DFT results

formula, case, method, remark, thermochemical reaction threshold ΔE(0 K) [eV]
F atom elimination from MoF(NH₂) upon gas-phase electron capture to leave the Mo(NH₂)⁻ anion, -, B2GP-PLYP-D3(BJ)//ωB97X-D3(BJ), not checked against measurements, 5.10
gas-phase ion-pair formation e⁻ + MoCl3(NCMe) → MoCl2(NCMe)⁺ (rearranged) + Cl⁻ + e⁻, NCMe: acetonitrile, ωB97M-V//ωB97X-D3(BJ), not checked against measurements, 6.92
the gas-phase dissociative ionization e⁻ + SnCl3(OEt) → SnCl3⁺ + OEt + 2 e⁻, -, PBE0-D3(BJ)//ωB97X-D3(BJ), not checked against measurements; a structure keeps a stray imaginary mode, 11.53
gas-phase EI fragmentation pathway POI₂ + e⁻ → PI₂ + O⁺ + 2e⁻, -, CCSD(T)//ωB97X-D3(BJ), not checked against measurements, 18.31
the gas-phase dissociative electron attachment e⁻ + BiCl → Bi + Cl⁻, -, PBE0-D3(BJ)//ωB97X-D3(BJ), not checked against measurements, -0.38
gas-phase dissociative ionization e⁻ + CuCp(PF3) → CuCp + PF3⁺ + 2 e⁻, -, ωB97M-V//ωB97X-D3(BJ), not checked against measurements, 13.12
gas-phase ion-pair formation e⁻ + RhMeF2 → RhF2⁻ + CH3⁺ + e⁻, -, ωB97M-V//ωB97X-D3(BJ), not checked against measurements, 8.95
reaction MoH(CO)₂(g) + e⁻ → MoH(CO)⁺(g) + CO(g) + 2e⁻, -, PBE0-D3(BJ)//ωB97X-D3(BJ), not checked against measurements, 9.01
the gas-phase ion-pair formation e⁻ + Mn(MeCp)(CO)2 → Mn(MeCp)(CO)⁻ + CO⁺ + e⁻, -, ωB97M-V//ωB97X-D3(BJ), not checked against measurements; a ground state's spin is unsure; spin-contaminated, 14.70
EI fragmentation WOCl₄(AsH₃) + e⁻ → [AsH₃]⁺ + WOCl₄ + 2e⁻ (gas phase), -, ωB97M-V//ωB97X-D3(BJ), not checked against measurements, 10.04
gas-phase dissociative electron attachment e⁻ + SbH2(NHMe) → SbH2⁻ + NHMe, -, B2GP-PLYP-D3(BJ)//ωB97X-D3(BJ), not checked against measurements, 1.05
gas-phase dipolar dissociation e⁻ + Mo(C₂H₄) → C₂H₄⁺ + Mo⁻ + e⁻, -, PBE0-D3(BJ)//ωB97X-D3(BJ), not checked against measurements, 10.74
the gas-phase dissociative ionization e⁻ + SiPh(OMe) → SiPh + OCH3⁺ (rearranged) + 2 e⁻, -, ωB97M-V//ωB97X-D3(BJ), not checked against measurements, 11.88
the gas-phase ion-pair formation e⁻ + Te(NMe2) → Te⁻ + NMe2⁺ + e⁻, -, PBE0-D3(BJ)//ωB97X-D3(BJ), "not checked against measurements; a ground state's spin is unsure; the ion is taken intact, though it has a lower isomer", 8.65
gas-phase dissociative electron attachment e⁻ + InCl2(OMe) → InCl2⁻ + OCH3, -, PBE0-D3(BJ)//ωB97X-D3(BJ), not checked against measurements, -0.57
gas-phase dissociative electron attachment e⁻ + StBu → (CH3)2CS⁻ + CH3, parent molecule: tert-butanethiyl radical, PBE0-D3(BJ)//ωB97X-D3(BJ), not checked against measurements, 1.04